Simulation summary

| crystal | symmetry | system | functional | result |
|---|---|---|---|---|
| ordered Hf0.5Zr0.5Se2 | P21/m | under uniaxial strain of -3% in the [100] direction, other dimensions fixed | DFT (PBEsol) | computed band-gap energy 0.5 eV |
| In2TeSe | R3m | at 4 GPa | PET-OMat-S+D3(BJ) (machine-learned potential) | average volume per atom 29 Å3/atom |